According to the study of doping limits (r²SCAN+rVV10, against HSE06's band edges), cubic InAs (F-43m) has a CBM energy minus n-type Fermi-level pinning energy of -1.23 eV and a p-type pinning level E_pin − E_VBM of -0.75 eV. According to r²SCAN+rVV10, RhSbTe(210) surface (P2_13) has a surface formation energy of 1.37 J/m^2. At the r2SCAN meta-GGA level, L21 Co2TaGa(211) surface shows a surface formation energy of 2.89 J/m^2. At the r²SCAN+rVV10 level, Ag4TeS5 (P-1) shows a V/N of 21.8 Å³ per atom.